Simulation summary

freestanding Hf0.5Zr0.5O2 membrane with (001) faces and 6 cation layers, derived from the polar oIII polymorph (Pca2_1), polar axis c, Hf and Zr in alternate planes, at +3% biaxial strain, bare, faces named by its polarization as cut | r2SCAN+rVV10 (remark: not checked against measurements; the film left that phase as it relaxed, and what it became depends on the search) | average metal–oxygen bond distance for O bonded to 2 cations at the positively poled surface 1.97 Å | mean net Bader charge of O coordinated to 2 metal atoms at the positive polar face -1.21 e | average metal–oxygen bond distance for O bonded to 4 cations at the positively poled surface 2.26 Å | mean net Bader charge of O coordinated to 4 metal atoms at the positive polar face -1.39 e
a free-standing (010) film of 6 cation layers cut from antipolar orthorhombic (Pbca) HfO2, indexed on a 10.0 × 5.2 × 5.0 Å cell, bare | r2SCAN+rVV10 (remark: not checked against measurements) | average surface M–O_2c bond length 1.95 Å | mean net Bader charge of surface O coordinated to 2 metal atoms -1.21 e | average surface M–O_3c bond length 2.08 Å | mean net Bader charge of surface O coordinated to 3 metal atoms -1.32 e | average surface M–O_4c bond length 2.25 Å | mean net Bader charge of surface O coordinated to 4 metal atoms -1.37 e
freestanding ZrO2 membrane with (001) faces and 5 cation layers, derived from the polar oIII polymorph (Pca2_1), polar axis c, bare, faces named by its polarization as cut | r2SCAN+rVV10 (remark: not checked against measurements; the film left that phase as it relaxed, and what it became depends on the search) | ⟨d_M–O⟩ for μ_2-O at the negative polar surface 1.98 Å | avg. O Bader charge (bound to 2 cations, negative polar face) -1.21 e | ⟨d_M–O⟩ for μ_3-O at the negative polar surface 2.15 Å | avg. O Bader charge (bound to 3 cations, negative polar face) -1.35 e